{"formula": "In₂Zr₃Te₆", "sg": "C2/m", "xc": "r²SCAN+rVV10", "N(E_F) including spin-orbit coupling [per eV per atom]": 0.45}
{"formula": "Ba₂MgAg₆Al", "sg": "R-3m", "xc": "r²SCAN", "electronic density of states at the Fermi level N(E_F) [per eV per atom]": 0.48}
{"formula": "Cs₇Au₅O₂", "sg": "Immm", "xc": "HSE06", "calculated minimum direct band gap [eV]": 1.87, "calculated band gap in the presence of spin-orbit coupling [eV]": 1.71, "calculated smallest direct gap including spin–orbit coupling (SOC) [eV]": 1.77}
{"formula": "BaRh₂Ga₉", "sg": "P6/mmm", "xc": "r²SCAN", "real part of the relative permittivity at 633 nm": -8.1, "imaginary part of the dielectric function at 633 nm": 41}
{"formula": "BaAg₂In₂", "sg": "Pnma", "xc": "r²SCAN", "5d-projected local density of states at the Fermi level per eV per barium atom": 0.76, "4d-projected local density of states at the Fermi level per eV per silver atom": 0.070, "5s-projected local density of states at the Fermi level per eV per indium atom": 0.057, "5p-projected local density of states at the Fermi level per eV per indium atom": 0.89}
{"formula": "Zr₄SnSe₈", "sg": "R-3m", "xc": "r²SCAN+rVV10", "electronic density of states at the Fermi level N(E_F) [per eV per atom]": 0.39}
{"formula": "CeCo2Al8", "sg": "Pbam", "xc": "r²SCAN", "largest local spin moment inside an integration sphere [μB]": 0.89, "stabilization energy of the best altermagnetic state over the best competing magnetic state [meV per magnetic atom]": -44}
{"formula": "NaSrTlSn", "sg": "F-43m", "xc": "r²SCAN", "calculated minimum direct band gap [eV]": 0.44, "calculated band gap in the presence of spin-orbit coupling [eV]": 0.00}
{"formula": "RbGaAs₂O₇", "sg": "P-1", "xc": "r²SCAN shifted to the HSE06 gap", "long-wavelength limit of the optical refractive index n_∞": 1.70, "high-frequency relative permittivity": 2.90, "n at 589 nm": 1.72, "long-wavelength birefringence": 0.031, "589 nm birefringence": 0.032, "Abbe number V_d": 50}
{"formula": "EuNiIO₆", "sg": "P312", "xc": "HSE06", "calculated band gap [eV]": 1.82}
{"formula": "Pd₅AuIn₂", "sg": "I4/mmm", "xc": "r²SCAN", "compression modulus [GPa]": 158}
{"formula": "Cd₄B₆O₁₃", "sg": "I-43m", "xc": "HSE06", "calculated minimum direct band gap [eV]": 4.31, "calculated band gap in the presence of spin-orbit coupling [eV]": 4.20}
{"formula": "Zr₅Ni₄Al", "sg": "P4/m", "xc": "r²SCAN", "color coordinate L*": 79, "colour parameter a*": 2, "CIE b*": 0.00, "C*": 2}
{"formula": "Ti₃PdO", "sg": "I4/mcm", "xc": "r²SCAN", "net magnetization [μB per atom]": 0.26}
{"formula": "ZrAuSb₂", "sg": "Amm2", "xc": "r²SCAN", "reflectivity for light of wavelength 450 nm [%]": 49, "reflectivity for light of wavelength 550 nm [%]": 54, "reflectivity for light of wavelength 633 nm [%]": 55, "reflectivity for light of wavelength 650 nm [%]": 56}
{"formula": "CrVMoO₇", "sg": "P-1", "xc": "r²SCAN+U", "conduction-band effective mass [m_0]": 7.50}
{"formula": "BaMgPtZn₂", "sg": "Imm2", "xc": "r²SCAN", "V_zz at the Ba nucleus [×10²¹ V/m²]": 5.26, "asymmetry parameter of the electric field gradient at Ba": 0.57, "absolute value of the nuclear quadrupole coupling constant of barium [MHz]": 30.0, "highest NQR transition frequency for Ba [MHz]": 15.8, "V_zz at the Mg nucleus [×10²¹ V/m²]": 0.93, "asymmetry parameter of the electric field gradient at Mg": 0.96}
{"formula": "Rb₃ScSb₂Se₆", "sg": "C2/m", "xc": "r²SCAN+rVV10", "closest Sc–Se contact distance [Å]": 2.75, "closest Sb–Se contact distance [Å]": 2.88, "closest Rb–Se contact distance [Å]": 3.36}
{"formula": "CaCrB₃O₇", "sg": "Cmme", "xc": "r²SCAN+U", "C44 [GPa]": 127, "C55 [GPa]": 115, "C66 [GPa]": 90.6}
{"formula": "Ca₆MoO₈", "sg": "I4/mmm", "xc": "r²SCAN+U", "shear modulus [GPa]": 72.2, "Young's modulus (Y) [GPa]": 178, "Poisson coefficient": 0.23, "volumetric mass density [g/cm3]": 3.63, "bulk modulus B [GPa]": 111, "universal anisotropy index A^U": 0.05}
{"formula": "TlSe-type InGaSe2", "sg": "I4/mcm", "xc": "r²SCAN+rVV10", "color coordinate L*": 68, "colour parameter a*": 0.00, "CIE b*": -1, "C*": 1}
{"formula": "Ra₂PCl", "sg": "R-3m", "xc": "r²SCAN+rVV10", "V_zz at the Ra nucleus [×10²¹ V/m²]": 13.4, "asymmetry parameter of the electric field gradient at Ra": 0.00, "V_zz at the P nucleus [×10²¹ V/m²]": 1.13, "asymmetry parameter of the electric field gradient at P": 0.00, "V_zz at the Cl nucleus [×10²¹ V/m²]": -1.13, "asymmetry parameter of the electric field gradient at Cl": 0.00}
{"formula": "PaHIBr", "sg": "R3m", "xc": "r²SCAN+rVV10", "calculated band gap in the presence of spin-orbit coupling [eV]": 0.00}
{"formula": "CuPdPtSe₄", "sg": "Imma", "xc": "r²SCAN", "mean Bader atomic volume of copper [Å3]": 15.9, "mean Bader atomic volume of palladium [Å3]": 15.8, "mean Bader atomic volume of platinum [Å3]": 17.7, "mean Bader atomic volume of selenium [Å3]": 23.5}